Within r²SCAN+rVV10, tricarbonyl(cycloheptatriene)molybdenum adsorbed on a full inhibitor layer of (dimethylamino)trimethylsilane (bound by SiMe3(NMe2) → SiC5H14N* + ½ H2; 2.0 per nm²), less one molecule per cell, on clean W(110) (cell footprint 1.48 nm²) (remark: the adsorbed molecule has taken so much charge that it has all but reacted) is found to have a closest approach of the molecule's C to any surface W atom of 2.04 Å, a h(Mo) of the precursor above the uppermost heavy atom of the unperturbed layer of -2.5 Å and a net QTAIM (Bader) charge of the adsorbed species of -3.29 e.